Calculated properties

tetragonal Dy2CF2 (space group P4/nmm) by r2SCAN+rVV10 (remark: with most of the surface rearranged) => proportion of the equilibrium crystal habit covered by {0001} faces 34 %
MgZn7Se8 (space group F-43m) by r2SCAN+rVV10 => elongation of the equilibrium morphology 1, flatness of the equilibrium crystal shape 1, surface area fraction of the dominant form on the equilibrium crystal shape 96 %, weighted surface energy of the Wulff shape 0.57 J m-2, formation energy at a particle size of 5 nm -0.791 eV/atom, sphericity of the Wulff shape 0.92
monoclinic La3InGa2N6 (space group Cc) by r2SCAN+rVV10 => theoretical Eg 1.95 eV
tetragonal Cr4ZrN5 (space group I4/m) by r2SCAN meta-GGA => G 165 GPa, modulus of elasticity 403 GPa
orthorhombic BaSrScWO5N (space group Imm2), (001)-oriented surface by r2SCAN meta-GGA => specific surface energy 1.07 J m-2
half-Heusler TaCoSn (space group F-43m) by r2SCAN meta-GGA => volume per atom 17.3 A^3/atom
Cd4ZnO5 (space group Cmc21) by r2SCAN+rVV10 => G 36 GPa, modulus of elasticity 98 GPa
tetragonal Ni6RuZn (space group I4_1/amd) by r2SCAN meta-GGA => G 96 GPa, modulus of elasticity 250 GPa
tetragonal cadmium thioaluminate (space group I-42m), (101)-oriented surface by r2SCAN+rVV10 => specific surface energy 0.78 J m-2
rhombohedral InAlBr6 (space group R3) by the study of doping limits (r2SCAN+rVV10, against HSE06's band edges) => p-type doping limit relative to the valence band maximum 0.23 eV, depth of the n-type pinning level below the bottom of the conduction band 0.27 eV
LaY3N4 (space group P4/nmm) by GGA-PBEsol => volume per atom 15.3 A^3/atom
SiAsS (space group P2/m), (001) surface by r2SCAN+rVV10 => electron affinity at the semilocal level 4.23 eV, semi-local DFT ionization potential (IP) 5.15 eV